We ran r2SCAN+rVV10//rev-vdW-DF2 on SiI2 adsorbed on Si-terminated Mo3Si(110) (remark: the same calculation in rev-vdW-DF2 missed its lab check; some starts fell apart, so it may be short-lived) and found that its ΔE_ads (negative for stable adsorption) is -3.07 eV and its energy of formation from HI(g), SiH4(g) and H2(g) is -2.89 eV. When Dy-doped, O-deficient tetragonal ZrO2 (P42/nmc) with Dy on 12.5% of cation sites and compensating vacancies on 3.12% of O sites (stress-free, one quasi-random Zr28Dy4O62 cell) is calculated with r2SCAN+rVV10, the effective coordination of Dy atoms is 7.8, the average bond distance of Dy to its bonded neighbors is 2.342 angstrom, the effective coordination of Zr atoms is 6.7, the average bond distance of Zr to its bonded neighbors is 2.155 angstrom, the effective coordination of O atoms is 3.5 and the average bond distance of O to its bonded neighbors is 2.173 angstrom. When a single W adatom on W(110) with Cu in a quarter of its top layer is calculated with transition-state theory on PBEsol with r2SCAN+rVV10's prefactor (remark: not checked against measurements; the added element's arrangement is assumed; the prefactor is assumed, and may be tenfold off), the exchange rate per path with a surface atom at 25 °C is 5.9e-06 s⁻¹, the exchange rate per path with a surface atom at 100 °C is 0.021 s⁻¹, the exchange rate per path with a surface atom at 250 °C is 230 s⁻¹ and the exchange rate per path with a surface atom at 400 °C is 40000 s⁻¹. We ran LAK on r2SCAN geometries on an O atom (bonded to 3 In and 1 Ga; 3.40 Å from the defect) at an O vacancy holding one H (charge +1; as H on metal; the missing O was bonded to 3 In and 1 Zn; nearest metals In at 1.9 Å, In at 2.2 Å, In at 2.3 Å, Ga at 3.5 Å and Zn at 3.5 Å) in a-InGaZnO (In:Ga:Zn = 2:1:1) (remark: such values missed their lab check; a learned potential made the glass; includes a lasting rearrangement of the glass) and found that its oxygen-17 quadrupolar coupling C_Q is -2.42 MHz. We ran HSE06 at r2SCAN's lattice on a H_i-Sn_Si pair in c-silicon (charge -1, C3v symmetry) and found that its bond length r(H–Si) at the defect centre (64-site cell, one-point Brillouin-zone sampling) is 1.625 angstrom. When the gas-phase reaction V(NEtMe)4 + NH3 → V(NH2)(NEtMe)3 + HNEtMe is calculated with r2SCAN-D4//PBE0-D3(BJ) (remark: not checked against measurements; the barrier from the reactants' complex may be much higher), the one-step enthalpic barrier at 298 K, measured from the isolated reactants is 55.3 kJ/mol. We ran r2SCAN with HSE06 band edges + a polaron self-interaction correction on F_O in baddeleyite (zirconium dioxide) (on the 4e site with 3 Zr + 1 O neighbours at a mean 2.21 Å) (remark: the host's gap may be too narrow; this method missed its lab check) and found that its trap level Et − Ev (1+/0) is 4.80 eV and its donor ionization energy (1+/0) is 0.40 eV. We ran r2SCAN+rVV10 on lone palladium atom on a free-standing one-layer 1T-PtS2 membrane with one missing S atom in the top face (where it lands from below) (remark: this method missed its lab check) and found that its vertical displacement from the sheet midplane, upward positive is -2.40 angstrom. When a free-standing (110) film of 6 cation layers cut from tetragonal (P42/nmc) HfO2 (indexed on a 3.6 × 3.6 × 5.2 Å cell, with 2 H2O taken up on each face per 26 Å² cell) is calculated with r2SCAN+rVV10 (remark: not checked against measurements; it may have no barrier to the lower form; only metastable), the E_rel w.r.t. monoclinic P21/c bulk and H2O(g) at 0 K is 61.0 meV per cation and the ΔE above the lowest-energy configuration found for the same film is 28 meV per cation. We ran r2SCAN + T-matrix and Boltzmann transport on Ce_Al in alpha-aluminum oxide [R-3c] (charge +1, no free-carrier scattering, 1e20 defects/cm³) (remark: this method missed its lab check on dopants that give free carriers; the defect's scattering is probably a little low; may not be converged in the phonon mesh) and found that its κ_lat perpendicular to c at 300 K is 25.5 W m-1 K-1 and its phonon thermal conductivity parallel to the c-axis at T = 300 K is 26.4 W m-1 K-1. We ran r2SCAN on r2SCAN+rVV10 geometries on an O atom (in C6H17HfN2O2; bonded to O and Hf) of the adsorbed product of the step O-Hf(NEtMe)3* + H2O2 → O-Hf(NEtMe)2(OOH)* + HNEtMe (earlier: Hf(NEtMe)4 binds at O-H and loses NEtMe as HNEtMe) on OH-terminated α-cristobalite SiO2(101) bearing 4.9 single Si–OH groups per square nanometer (coverage 0.61 per nm²) (remark: the product may have lower forms) and found that its ground-state q_Bader(O) is -0.60 e. When gaseous AlF3(OMe2) (name: (dimethyl ether)trifluoroaluminium) is calculated with ωB97M-V//ωB97X-D3(BJ), the O 2p component of the MO emptied upon vertical ionization is 58 %, the H 1s component of the MO emptied upon vertical ionization is 20 %, the C 2p component of the MO emptied upon vertical ionization is 12 %, the F 2p component of the MO emptied upon vertical ionization is 8 % and the √⟨r²⟩ of the orbital emptied upon vertical ionization is 1.6 angstrom. When a vacancy of Zn in wurtzite ZnO [P63mc] (in its lowest form at each charge) is calculated with HSEsol (remark: not checked against measurements), the P_min (q = -2, EF at VBM), lowest principal value of the elastic dipole tensor Pij (P > 0 for expansion) is 1.0 eV, the intermediate principal value of the elastic dipole tensor (positive = expansive) for charge state -2, Fermi level at the VBM is 1.6 eV and the maximum eigenvalue of the elastic dipole tensor Pij for q = -2 and EF = E_VBM (positive = expansive) is 1.6 eV. When Ti-substituted Zn0.67Mg0.33O in the rocksalt structure (cation-site occupancy: 2.08% Ti, 2.08% compensating vacancies) (stress-free, one quasi-random Zn30Mg16TiO48 cell) is calculated with DFT (PBEsol) (remark: the same calculation in r2SCAN+rVV10 missed its lab check), the energy referenced to the wurtzite polymorph is 38.1 meV per formula unit. We ran DD-r2SCAN on Cl_i in sinoite (disilicon dinitride oxide) (in the lowest form on its migration path) (remark: not checked against measurements) and found that its P_min (q = -1, EF at VBM), lowest principal value of the elastic dipole tensor Pij (P > 0 for expansion) is 12.4 eV, its intermediate principal value of the elastic dipole tensor (positive = expansive) for charge state -1, Fermi level at the VBM is 15.6 eV and its maximum eigenvalue of the elastic dipole tensor Pij for q = -1 and EF = E_VBM (positive = expansive) is 16.2 eV. We ran ωB97M-V//ωB97X-D3(BJ) on gaseous Nb(NEt2) (name: (diethylamido)niobium) (remark: not checked against measurements) and found that its vertical ionisation energy (VIE) is 5.92 eV, its adiabatic IP (cation undergoes rearrangement) is 5.56 eV, its vertical electron affinity is 0.50 eV, its AEA is 0.60 eV and its E(neutral) − E(anion) at the anion's equilibrium geometry is 0.61 eV.